Calculated properties

Within LDA, rhombohedral MoNbS4 (R3m, no. 160) is found to have a computed E_gap of 0.0 eV.
monoclinic Ag2CuTeS3Cl (Cm, no. 8) was studied in PBEsol0, where its computed E_gap equals 2.3 eV.
cubic TaGe (F-43m, no. 216) was studied in RPBE, where its computed E_gap equals 0.0 eV.
Within HSE06, monoclinic OsSbSe (P21/c, no. 14) (+2.4% equibiaxial strain in (001), other strain components zero) is found to have a computed E_gap of 1.7 eV.